{"formula": "monoclinic Ba₂Ta₆O₁₅(SeO₃)₂", "sg": "No. 12", "xc": "r²SCAN", "bulk modulus divided by modulus of rigidity": 2.54, "longitudinal acoustic velocity [km/s]": 5.59, "transverse sound velocity [km/s]": 2.84, "average sound velocity [km/s]": 3.18, "Debye characteristic temperature [K]": 388, "minimum lattice contribution to the thermal conductivity [W/(m K)]": 1.1}
{"formula": "NiAs-type MgSe", "xc": "r²SCAN", "bulk modulus divided by modulus of rigidity": 1.76, "longitudinal acoustic velocity [km/s]": 5.27, "transverse sound velocity [km/s]": 3.00, "average sound velocity [km/s]": 3.33, "Debye characteristic temperature [K]": 362, "minimum lattice contribution to the thermal conductivity [W/(m K)]": 0.84}
{"formula": "Fe4Co", "sg": "I4/m", "xc": "r²SCAN", "remark": "metallic, and in good metals electrons carry most of the heat", "bulk modulus divided by modulus of rigidity": 2.17, "longitudinal acoustic velocity [km/s]": 6.08, "transverse sound velocity [km/s]": 3.25, "average sound velocity [km/s]": 3.63, "Debye characteristic temperature [K]": 478, "minimum lattice contribution to the thermal conductivity [W/(m K)]": 1.4}
{"formula": "cubic Co₄PdSe₈", "sg": "No. 216", "xc": "r²SCAN", "remark": "metallic, and in good metals electrons carry most of the heat", "bulk modulus divided by modulus of rigidity": 3.26, "longitudinal acoustic velocity [km/s]": 4.02, "transverse sound velocity [km/s]": 1.88, "average sound velocity [km/s]": 2.11, "Debye characteristic temperature [K]": 235, "minimum lattice contribution to the thermal conductivity [W/(m K)]": 0.61}
{"formula": "cubic Pt₆Cu₂B", "sg": "No. 225", "xc": "r²SCAN", "remark": "metallic, and in good metals electrons carry most of the heat", "bulk modulus divided by modulus of rigidity": 5.36, "longitudinal acoustic velocity [km/s]": 4.07, "transverse sound velocity [km/s]": 1.57, "average sound velocity [km/s]": 1.78, "Debye characteristic temperature [K]": 220, "minimum lattice contribution to the thermal conductivity [W/(m K)]": 0.69}
{"formula": "tetragonal BaIr₂GeP", "sg": "No. 107", "xc": "r²SCAN", "remark": "metallic, and in good metals electrons carry most of the heat", "bulk modulus divided by modulus of rigidity": 1.80, "longitudinal acoustic velocity [km/s]": 4.09, "transverse sound velocity [km/s]": 2.31, "average sound velocity [km/s]": 2.57, "Debye characteristic temperature [K]": 277, "minimum lattice contribution to the thermal conductivity [W/(m K)]": 0.64}
{"formula": "Heusler Pd₂TiAl", "xc": "r²SCAN", "remark": "metallic, and in good metals electrons carry most of the heat", "bulk modulus divided by modulus of rigidity": 5.34, "longitudinal acoustic velocity [km/s]": 5.19, "transverse sound velocity [km/s]": 2.01, "average sound velocity [km/s]": 2.28, "Debye characteristic temperature [K]": 275, "minimum lattice contribution to the thermal conductivity [W/(m K)]": 0.84}
{"formula": "MgV3O8", "sg": "P21/c", "xc": "r2SCAN+U", "bulk modulus divided by modulus of rigidity": 2.26, "longitudinal acoustic velocity [km/s]": 6.96, "transverse sound velocity [km/s]": 3.67, "average sound velocity [km/s]": 4.10, "Debye characteristic temperature [K]": 528, "minimum lattice contribution to the thermal conductivity [W/(m K)]": 1.5}
{"formula": "rhombohedral ZnIn₂TiO₆", "sg": "No. 146", "xc": "r²SCAN", "bulk modulus divided by modulus of rigidity": 2.27, "longitudinal acoustic velocity [km/s]": 5.69, "transverse sound velocity [km/s]": 3.00, "average sound velocity [km/s]": 3.35, "Debye characteristic temperature [K]": 441, "minimum lattice contribution to the thermal conductivity [W/(m K)]": 1.3}
{"formula": "tetragonal ZrTiCu₂Ge₄", "sg": "No. 99", "xc": "r²SCAN", "remark": "metallic, and in good metals electrons carry most of the heat", "bulk modulus divided by modulus of rigidity": 1.64, "longitudinal acoustic velocity [km/s]": 5.57, "transverse sound velocity [km/s]": 3.23, "average sound velocity [km/s]": 3.59, "Debye characteristic temperature [K]": 427, "minimum lattice contribution to the thermal conductivity [W/(m K)]": 1.1}
{"formula": "AgSbTeO6", "sg": "P-31c", "xc": "r²SCAN", "bulk modulus divided by modulus of rigidity": 2.94, "longitudinal acoustic velocity [km/s]": 4.48, "transverse sound velocity [km/s]": 2.17, "average sound velocity [km/s]": 2.43, "Debye characteristic temperature [K]": 302, "minimum lattice contribution to the thermal conductivity [W/(m K)]": 0.85}
{"formula": "monoclinic SbPF₆", "sg": "No. 6", "xc": "r2SCAN+rVV10", "bulk modulus divided by modulus of rigidity": 2.37, "longitudinal acoustic velocity [km/s]": 2.71, "transverse sound velocity [km/s]": 1.41, "average sound velocity [km/s]": 1.58, "Debye characteristic temperature [K]": 185, "minimum lattice contribution to the thermal conductivity [W/(m K)]": 0.48}
{"formula": "orthorhombic La₃Sc₅", "sg": "No. 65", "xc": "r²SCAN", "remark": "metallic, and in good metals electrons carry most of the heat", "bulk modulus divided by modulus of rigidity": 1.73, "longitudinal acoustic velocity [km/s]": 3.88, "transverse sound velocity [km/s]": 2.22, "average sound velocity [km/s]": 2.46, "Debye characteristic temperature [K]": 239, "minimum lattice contribution to the thermal conductivity [W/(m K)]": 0.49}
{"formula": "Y6RhBi2", "sg": "P-62m", "xc": "r2SCAN+rVV10", "remark": "metallic, and in good metals electrons carry most of the heat", "bulk modulus divided by modulus of rigidity": 1.89, "longitudinal acoustic velocity [km/s]": 3.99, "transverse sound velocity [km/s]": 2.22, "average sound velocity [km/s]": 2.48, "Debye characteristic temperature [K]": 243, "minimum lattice contribution to the thermal conductivity [W/(m K)]": 0.51}
{"formula": "cubic Li₂CuSn", "sg": "No. 216", "xc": "r²SCAN", "remark": "metallic, and in good metals electrons carry most of the heat", "bulk modulus divided by modulus of rigidity": 1.59, "longitudinal acoustic velocity [km/s]": 4.48, "transverse sound velocity [km/s]": 2.62, "average sound velocity [km/s]": 2.91, "Debye characteristic temperature [K]": 349, "minimum lattice contribution to the thermal conductivity [W/(m K)]": 0.88}
{"formula": "tetragonal Ti₉Zn₂Al", "sg": "No. 123", "xc": "r²SCAN", "remark": "metallic, and in good metals electrons carry most of the heat", "bulk modulus divided by modulus of rigidity": 1.76, "longitudinal acoustic velocity [km/s]": 6.17, "transverse sound velocity [km/s]": 3.51, "average sound velocity [km/s]": 3.90, "Debye characteristic temperature [K]": 459, "minimum lattice contribution to the thermal conductivity [W/(m K)]": 1.1}
{"formula": "monoclinic WTe₃", "sg": "No. 14", "xc": "r2SCAN+rVV10", "bulk modulus divided by modulus of rigidity": 1.92, "longitudinal acoustic velocity [km/s]": 2.81, "transverse sound velocity [km/s]": 1.56, "average sound velocity [km/s]": 1.74, "Debye characteristic temperature [K]": 171, "minimum lattice contribution to the thermal conductivity [W/(m K)]": 0.36}
{"formula": "monoclinic HgCN₂", "sg": "No. 14", "xc": "r2SCAN+rVV10", "bulk modulus divided by modulus of rigidity": 3.66, "longitudinal acoustic velocity [km/s]": 3.00, "transverse sound velocity [km/s]": 1.34, "average sound velocity [km/s]": 1.51, "Debye characteristic temperature [K]": 183, "minimum lattice contribution to the thermal conductivity [W/(m K)]": 0.52}
{"formula": "orthorhombic Ti₄AuIn", "sg": "No. 65", "xc": "r²SCAN", "remark": "metallic, and in good metals electrons carry most of the heat", "bulk modulus divided by modulus of rigidity": 2.71, "longitudinal acoustic velocity [km/s]": 4.83, "transverse sound velocity [km/s]": 2.40, "average sound velocity [km/s]": 2.69, "Debye characteristic temperature [K]": 308, "minimum lattice contribution to the thermal conductivity [W/(m K)]": 0.79}
{"formula": "YPtSn", "sg": "Pnma", "xc": "r²SCAN", "remark": "metallic, and in good metals electrons carry most of the heat", "bulk modulus divided by modulus of rigidity": 2.56, "longitudinal acoustic velocity [km/s]": 4.20, "transverse sound velocity [km/s]": 2.13, "average sound velocity [km/s]": 2.39, "Debye characteristic temperature [K]": 254, "minimum lattice contribution to the thermal conductivity [W/(m K)]": 0.60}
{"formula": "LaTeF", "sg": "P-6m2", "xc": "r²SCAN", "bulk modulus divided by modulus of rigidity": 1.90, "longitudinal acoustic velocity [km/s]": 4.40, "transverse sound velocity [km/s]": 2.45, "average sound velocity [km/s]": 2.72, "Debye characteristic temperature [K]": 280, "minimum lattice contribution to the thermal conductivity [W/(m K)]": 0.61}
{"formula": "trigonal MnBPO₄(OH)₂", "sg": "No. 154", "xc": "r2SCAN+U", "bulk modulus divided by modulus of rigidity": 2.09, "longitudinal acoustic velocity [km/s]": 6.92, "transverse sound velocity [km/s]": 3.74, "average sound velocity [km/s]": 4.18, "Debye characteristic temperature [K]": 583, "minimum lattice contribution to the thermal conductivity [W/(m K)]": 1.8}
{"formula": "rhombohedral Nb₂CrCo₃", "sg": "No. 166", "xc": "r²SCAN", "remark": "metallic, and in good metals electrons carry most of the heat", "bulk modulus divided by modulus of rigidity": 2.25, "longitudinal acoustic velocity [km/s]": 5.74, "transverse sound velocity [km/s]": 3.03, "average sound velocity [km/s]": 3.39, "Debye characteristic temperature [K]": 428, "minimum lattice contribution to the thermal conductivity [W/(m K)]": 1.2}
{"formula": "tetragonal Ba₂SbTe₅", "sg": "No. 107", "xc": "r2SCAN+rVV10", "remark": "metallic, and in good metals electrons carry most of the heat", "bulk modulus divided by modulus of rigidity": 2.28, "longitudinal acoustic velocity [km/s]": 3.25, "transverse sound velocity [km/s]": 1.71, "average sound velocity [km/s]": 1.91, "Debye characteristic temperature [K]": 170, "minimum lattice contribution to the thermal conductivity [W/(m K)]": 0.33}
{"formula": "Ta4Nb4Pd", "sg": "I4/mmm", "xc": "r²SCAN", "remark": "metallic, and in good metals electrons carry most of the heat", "bulk modulus divided by modulus of rigidity": 3.03, "longitudinal acoustic velocity [km/s]": 4.73, "transverse sound velocity [km/s]": 2.27, "average sound velocity [km/s]": 2.55, "Debye characteristic temperature [K]": 292, "minimum lattice contribution to the thermal conductivity [W/(m K)]": 0.76}
{"formula": "orthorhombic V₅Rh₆Ga", "sg": "No. 71", "xc": "r²SCAN", "remark": "metallic, and in good metals electrons carry most of the heat", "bulk modulus divided by modulus of rigidity": 2.07, "longitudinal acoustic velocity [km/s]": 6.23, "transverse sound velocity [km/s]": 3.38, "average sound velocity [km/s]": 3.77, "Debye characteristic temperature [K]": 471, "minimum lattice contribution to the thermal conductivity [W/(m K)]": 1.3}
{"formula": "tetragonal Hf₂ZrNi₄Sb₄", "sg": "No. 121", "xc": "r²SCAN", "bulk modulus divided by modulus of rigidity": 1.70, "longitudinal acoustic velocity [km/s]": 4.92, "transverse sound velocity [km/s]": 2.82, "average sound velocity [km/s]": 3.14, "Debye characteristic temperature [K]": 345, "minimum lattice contribution to the thermal conductivity [W/(m K)]": 0.80}
{"formula": "CuInTiSe2S", "sg": "Cmcm", "xc": "r²SCAN", "bulk modulus divided by modulus of rigidity": 1.47, "longitudinal acoustic velocity [km/s]": 3.75, "transverse sound velocity [km/s]": 2.24, "average sound velocity [km/s]": 2.48, "Debye characteristic temperature [K]": 270, "minimum lattice contribution to the thermal conductivity [W/(m K)]": 0.61}
{"formula": "tetragonal Sc₃Ga₂Ge₃", "sg": "No. 108", "xc": "r²SCAN", "remark": "metallic, and in good metals electrons carry most of the heat", "bulk modulus divided by modulus of rigidity": 2.08, "longitudinal acoustic velocity [km/s]": 5.00, "transverse sound velocity [km/s]": 2.71, "average sound velocity [km/s]": 3.02, "Debye characteristic temperature [K]": 342, "minimum lattice contribution to the thermal conductivity [W/(m K)]": 0.84}
{"formula": "orthorhombic Y₂HfCu₄Ge₄", "sg": "No. 71", "xc": "r²SCAN", "remark": "metallic, and in good metals electrons carry most of the heat", "bulk modulus divided by modulus of rigidity": 1.55, "longitudinal acoustic velocity [km/s]": 5.21, "transverse sound velocity [km/s]": 3.06, "average sound velocity [km/s]": 3.40, "Debye characteristic temperature [K]": 395, "minimum lattice contribution to the thermal conductivity [W/(m K)]": 0.96}
{"formula": "tetragonal Hf₂GeAs", "sg": "No. 123", "xc": "r²SCAN", "remark": "metallic, and in good metals electrons carry most of the heat", "bulk modulus divided by modulus of rigidity": 1.73, "longitudinal acoustic velocity [km/s]": 4.65, "transverse sound velocity [km/s]": 2.66, "average sound velocity [km/s]": 2.95, "Debye characteristic temperature [K]": 325, "minimum lattice contribution to the thermal conductivity [W/(m K)]": 0.76}
{"formula": "tetragonal FeCrTeO₆", "sg": "No. 102", "xc": "r2SCAN+U", "bulk modulus divided by modulus of rigidity": 1.96, "longitudinal acoustic velocity [km/s]": 7.86, "transverse sound velocity [km/s]": 4.33, "average sound velocity [km/s]": 4.82, "Debye characteristic temperature [K]": 653, "minimum lattice contribution to the thermal conductivity [W/(m K)]": 1.9}